Computed values

compound & case & functional & remark & mean Re nearest-neighbour bond length [Å] & Re offset from the regular lattice position [Å] & M_tot per dopant [μ_B] & mean nearest-neighbour distance at the substitution site in the pristine host [Å] & average relative change in lattice parameter for an unconstrained cell [%] & relative change in lattice parameter per unit dopant concentration [Å3] \\
\hline
Re-substituted In₂O₃ (Ia-3, 3.12% of In atoms replaced, dopant density 9.5×10²⁰ cm⁻³) & periodic array of neutral dopants, site beside 6 O, at the undoped r2SCAN lattice, site symmetry -3 & r2SCAN & not checked against measurements & 2.056 & 0.00 & 2.99 & 2.183 & 0.047 & 0.49 \\